DFT results

At the DFT-PBEsol level, InAlO3 in P63/mmc (-0.5% biaxial strain in the (0001) plane) shows a static dielectric constant ε_0 of 10.
According to PBE+D3(BJ), monoclinic In2SSe in Pm, #6 (-3% uniaxial strain along [100]) (remark: doubtful) has a static dielectric constant ε_0 of 10.
At the DFT-PBEsol level, tetragonal PbTiO3 in P4mm (-1% biaxial strain in the (001) plane) (remark: doubtful) shows a static dielectric constant ε_0 of 51. Experimentally, unstrained PbTiO3 (P4mm) has a static permittivity of 200 (ceramic, approximate).
According to DFT-PBEsol, rhombohedral BiFO in R-3m, #166 has a static dielectric constant ε_0 of 33.
At the DFT-PBE level, cubic Mg4N4Zr in P-43m, #215 (+1% biaxial strain in the (001) plane) shows a static dielectric constant ε_0 of 13.
According to DFT-PBEsol, rhombohedral AlBNP in R3m, #160 (-1% biaxial strain in the (0001) plane) has a static dielectric constant ε_0 of 10.
According to DFT-PBEsol, hexagonal O3Y2 in P6/mmm, #191 (started as P-62m) has a static dielectric constant ε_0 of 11. As measured, O3Y2 (cubic, Ia-3) has a static permittivity of 15.
According to DFT-PBEsol, hexagonal Ca3S2Se in P-6m2, #187 has a static dielectric constant ε_0 of 12.
According to DFT-PBEsol, cubic Mg3O4Zn in Pm-3m, #221 (at 20 GPa) has a static dielectric constant ε_0 of 9.
According to DFT-PBE, rock-salt MgSe (+0.75% uniaxial strain along [110]) has a static dielectric constant ε_0 of 20.
At the DFT-PBE level, Al2CS in R3m (-3.6% biaxial strain in the (0001) plane) shows a static dielectric constant ε_0 of 11.
According to DFT-PBEsol, orthorhombic BaCl2 in Pnma, #62 (-1.5% biaxial strain in the (100) plane) has a static dielectric constant ε_0 of 10. Experiment gives unstrained BaCl2 (Pnma) a static permittivity of 11 (anhydrous).
According to DFT-PBEsol, ScAl2GaO6 in R3 has a static dielectric constant ε_0 of 14.
According to r2SCAN+D3(BJ)-ATM, wurtzite GaN in P63mc (-1.5% biaxial strain in the (0001) plane) has a static dielectric constant ε_0 of 9. As measured, unstrained GaN (hexagonal, P63mc) has a static permittivity of 9 (298 K).
At the PBE+D3(BJ) level, rhombohedral SbScSe2Te in R3m, #160 shows a static dielectric constant ε_0 of 38.
At the DFT-r2SCAN level, tetragonal CeO2 in P4_2/mnm, #136 shows a static dielectric constant ε_0 of 26. Measurements on CeO2 (Fm-3m) find a static permittivity of 26 (bulk).